## tantalum disilicide in P6222, C40 structure, (11-20)[0001] shear, all other stress components relaxed
DFT-r2SCAN results
distance between the Si-Si neighbours that the load stretches most (at 21.9% shear strain): 2.733 Å
distance between the Si-Si neighbours that the load stretches most (at 22.8% shear strain): 2.675 Å
distance between the Si-Si neighbours that the load stretches most (at 24.5% shear strain): 2.642 Å